Simulation summary

When a surface Co atom (bonded to 9 Co, and to O of the adsorbate; 0.1 Å above the adsorbate-free surface's top heavy atom; one of 2 alike) beside intact adsorbed MeCHO on pristine Co(0001) (coverage 1.19 × 10¹⁴ cm⁻²) is calculated with RPBE ΔSCF on r2SCAN+rVV10 geometries (remark: its calibration, in a metal, may not carry over; about the mean of a spin-split line), the Co 2p3/2 binding energy (referenced to the Fermi level, calibrated to one measured line) is 778.15 eV.
We ran PBEsol ΔSCF on r2SCAN+rVV10 geometries on a surface Co atom (bonded to 7 Si, and to Si of the adsorbate; 0.5 Å below the adsorbate-free surface's top heavy atom) beside reacted SiH3(NEt2) (split into C4H12NSi (on Co and Si) and H (on Co and Si)) on clean Si-Co-Si trilayer-terminated CoSi2(111) (coverage 0.91 × 10¹⁴ cm⁻²) (remark: its lab check passed, but had no case like this; its calibration, in a metal, may not carry over; other products may be lower) and found that its Co 2p3/2 binding energy (referenced to the Fermi level, calibrated to one measured line) is 778.78 eV.